Simulation summary

Task: estimate the HSE result for CdS2Zn (P-4m2) (+2% strain applied along the [110] axis).
Answer: theoretical bandgap 2.32 eV

Q: What does r2SCAN+D3(BJ) give for MoReS4 (C2/m)?
A: The length of lattice vector a is 25.11 angstrom, the unit cell dimension b is 3.147 angstrom, the c-axis lattice parameter is 5.509 angstrom, the density ρ is 6.412 g/cm³, the average nearest-neighbour interatomic distance is 2.381 angstrom and the lattice angle β of the conventional cell is 102.5 deg.

Task: estimate the GGA-PBEsol result for Rb2MgZnF6 (P4/mmm) (+1.5% biaxial strain in the (001) plane, other dimensions held).
Answer: effective mass of electrons 0.52 mₑ

Q: What does r2SCAN+rVV10 give for CuAu-type As2GaIn?
A: The V/N is 25.2 Å³/atom.

Q: What does GGA-PBE give for Al2Ga (I4/mmm) (P = 7.5 GPa)?
A: The DOS near E_F (about ±0.2 eV) is 0.373 states/eV per atom.

Q: What does GGA-PBEsol give for Tl2ClI (Amm2) (-4.5% uniaxial strain along [100], other dimensions held)?
A: The average nearest-neighbour interatomic distance is 3.077 angstrom, the distance from chlorine to the closest atom in its first coordination shell is 2.963 angstrom and the maximum first-shell bond length around chlorine is 2.963 angstrom.

Q: What does GGA-PBEsol give for a sheet of Ni2AsI?
A: The net magnetic moment μ is 0.29 μB per atom.

Task: estimate the GGA-PBEsol result for Fe2MnNi9 (P-3m1) (-0.75% strain applied along the [1-100] axis).
Answer: length of lattice vector a 4.919 angstrom, c-axis lattice parameter 6.064 angstrom, density ρ 9.036 g/cm³, average nearest-neighbour interatomic distance 2.453 angstrom, distance from iron to the closest atom in its first coordination shell 2.459 angstrom and maximum first-shell bond length around iron 2.479 angstrom